When gold incorporated on the gallium sublattice (Au_{Ga}) in gallium phosphide (charge -1, spin 1/2, about Cs symmetry, nucleus: Au with 4 P at 2.40 to 2.42 Å, part of the defect, 2.42 Å from the atom with the most spin) is calculated with r2SCAN on HSE06 geometries (remark: transition-metal guests' couplings missed their lab check; the orbital term is left out, and may be large), the isotropic HFCC of gold-197 is -37.6 MHz and the ¹⁹⁷Au hyperfine anisotropy parameter (A∥ − a_iso)/2 is 14.0 MHz.
When the antimony-gold pair (Sb_{Si}–Au_{Si}) in silicon (charge 0, spin 1, about C3v symmetry, nucleus: Au with 3 Si at 2.39 to 2.40 Å and 1 Sb at 2.62 Å, part of the defect and with the most spin) is calculated with HSE06 (remark: transition-metal guests' couplings missed their lab check; the ground state is unsure; the orbital term is left out, and may be large), the isotropic HFCC of gold-197 is -47.2 MHz and the ¹⁹⁷Au hyperfine anisotropy parameter (A∥ − a_iso)/2 is -11.0 MHz.
We ran DD-PBE0 on HSE06 geometries on Au on Ga's site in wurtzite GaN (P63mc) (charge -1, spin 1/2, about C3v symmetry, nucleus: Au with 4 N at 2.15 to 2.22 Å, part of the defect and with the most spin) (remark: transition-metal guests' couplings missed their lab check; the orbital term is left out, and may be large) and found that its isotropic HFCC of gold-197 is -105 MHz and its ¹⁹⁷Au hyperfine anisotropy parameter (A∥ − a_iso)/2 is 26.2 MHz.
When gold incorporated on the aluminum sublattice (Au_{Al}) in aluminum nitride (charge -1, spin 1/2, about C3v symmetry, nucleus: Au with 4 N at 2.15 to 2.20 Å, part of the defect and with the most spin) is calculated with PBEsol on HSE06 geometries (remark: transition-metal guests' couplings missed their lab check; the orbital term is left out, and may be large), the isotropic HFCC of gold-197 is -50.6 MHz and the ¹⁹⁷Au hyperfine anisotropy parameter (A∥ − a_iso)/2 is 23.1 MHz.